Computed values

With ωB97M-V//PBE0-D3(BJ), we obtain for the gas-phase reaction PdCp(allyl) + NH3 → Pd(allyl)(NH2) + CpH (remark: not checked against measurements; the saddle lies below the separated products; the barrier from the reactants' complex may be much higher) a ΔH‡ (298 K), one step, relative to separated reactants of 88.9 kJ/mol, a one-step free-energy barrier at T = 298 K and p = 1 bar, measured from the isolated reactants of 135 kJ/mol, a one-step free-energy barrier at T = 500 K and p = 1 bar, measured from the isolated reactants of 166 kJ/mol and a one-step free-energy barrier at T = 700 K and p = 1 bar, measured from the isolated reactants of 197 kJ/mol.

Calculations on the (Hf_In + V_In) complex in IGZO (InGaZnO4) (No. 10) (Ga and Zn ordered in rows, charge -1, spin 1/2, on the In site with 6 O at a mean 2.19 Å and the In site with 6 O at a mean 2.19 Å, about C1 symmetry, nucleus: Zn with 5 O at 1.97 to 2.20 Å, 2.02 Å from the atom with the most spin) with DD-PBE0 on HSE06 geometries yield a ⁶⁷Zn quadrupolar coupling constant C_Q of -7.82 MHz and a net spin within the atom's Voronoi cell of 0.007 electrons.

With ωB97X-D3(BJ), we obtain for the gas-phase conversion of ZnCl2 to Zn(CH3O)Cl via protonolysis by CH3OH with release of HCl a new Zn–O bond length in the first product of 1.76 angstrom, a Mayer bond order of the first product's new zinc–oxygen bond of 0.98, a net atomic charge of Zn in the first product by Hirshfeld partitioning of 0.60 e, a length of the newly formed H–Cl bond in the second product of 1.28 angstrom and a BO_Mayer(H–Cl) of the new bond in product 2 of 0.99.

Calculations on the gas-phase reaction InMe2(OH) → InMe(OH) + Me with PBE0-D3(BJ) (remark: not checked against measurements) yield a BDE_298 of 248.8 kJ/mol and a reaction entropy at 298 K and 1 bar of 151 J/(mol K).